Simulation summary

According to r2SCAN molecular dynamics, the recoil ejection of AlF from the surface of F/Al(111) at a coverage of 7.3 atoms/nm² (single trajectory, E_recoil = 5.364 eV, whole-group kick of AlF (shared ligands counted) outward along the surface normal, 7 Al-Al + 1 F-Al anchoring bonds, Al depth 4.69 Å below the highest atom, 0.83 nm² cell at 0 K) has a kinetic energy of the AlF along the normal (at 126.13 fs) of 0.50 eV, a kinetic energy of the AlF along the normal (at 168.63 fs) of 0.25 eV, a kinetic energy of the AlF along the normal (at 224.2 fs) of 0.15 eV, a kinetic energy of the AlF along the normal (at 289.58 fs) of 0.13 eV and a kinetic energy of the AlF along the normal (at 358.23 fs) of 0.11 eV.